Computed values

Formula  Space group  System  Method  Mean free path below which phonons carry 10% of the heat [nm]  Mean free path below which phonons carry 50% of the heat [nm]  Mean free path below which phonons carry 90% of the heat [nm]
4H-silicon carbide  -  4H polytype, 300 K, relaxation-time approximation  PBEsol (partly with r2SCAN force constants) + Boltzmann transport (3- and 4-phonon and isotope scattering)  76  940  8200
zinc-blende boron phosphide  -  300 K, relaxation-time approximation  PBEsol (partly with r2SCAN force constants) + Boltzmann transport (3- and 4-phonon and isotope scattering)  81  640  6000
wurtzite beryllium oxide  P6_3mc, hexagonal  300 K, relaxation-time approximation  r2SCAN + Boltzmann transport (3- and 4-phonon and isotope scattering)  54  88  950